DFT results

Q: What does rev-vdW-DF2 give for rhombohedral Bi$_{2}$Se$_{3}$?
A: The net magnetic moment is 0.00 μB/atom.

Q: What does r²SCAN give for LiZnGe3 (Pmc21) (temperature: 800, phases: both) (remark: with its light atoms made heavier)?
A: The mean diffusion coefficient of the melt's atoms at 800 K, by ab initio dynamics is 1.3 10⁻⁵ cm²/s.

Q: What does r2SCAN+rVV10 give for orthorhombic magnesium nickel phosphide Mg$_{2}$NiP$_{2}$ (Pnma, No. 62)?
A: The net magnetic moment is 0.00 μB/atom.

Q: What does r²SCAN give for tetragonal copper tungsten oxide Cu$_{4}$WO$_{5}$ (P4$_{2}$/mcm, No. 132)?
A: The volume is 12.8 Å³/atom.

Q: What does r²SCAN give for hexagonal magnesium beryllium oxide MgBeO$_{2}$ (P6$_{3}$mc, No. 186)?
A: The formation energy is -2.71 eV/atom.

Task: estimate the r2SCAN+rVV10 result for orthorhombic GaMnMg$_{2}$LaP$_{4}$ (Pnma, No. 62).
Answer: volume 22.2 Å³/atom

Q: What does r²SCAN give for orthorhombic iron aluminum iridium oxide Fe$_{2}$AlIrO$_{6}$ (Pnnm, No. 58)?
A: The bulk modulus is 206 GPa.

Task: estimate the r²SCAN result for the (1 0 0) face of orthorhombic nickel phosphide NiP (Cmc2$_{1}$, No. 36) (no spin).
Answer: surface energy 0.94 J/m2

Q: What does HSE06 give for monoclinic silver cobalt oxide AgCo$_{2}$O$_{4}$ (P2/c, No. 13)?
A: The volume is 11.9 Å³/atom.

Q: What does r2SCAN+U give for Mn8Al4B8PoO24S (P-42m)?
A: The largest atomic moment is 4.15 μB, the magnetisation is 0.00 T and the lead of parallel spins over the best other order is -16 meV per magnetic atom.

Q: What does r²SCAN give for orthorhombic PbF$_{2}$?
A: The density is 8.50 g/cm³, the energy above competing phases is -196 meV/atom and the cohesive energy is 4.08 eV/atom.
Measurements on it find a density of 8.445 g/cm³ (orthorhombic) and a cohesive energy of 244.2 kcal/mol (PbCl2 type).

Task: estimate the r²SCAN result for Sr2MoOS3 (P1).
Answer: largest atomic moment 0.54 μB, magnetisation 0.00 T, size of the spin polarisation at Fermi level 58 % and lead of parallel spins over the best other order -17 meV per magnetic atom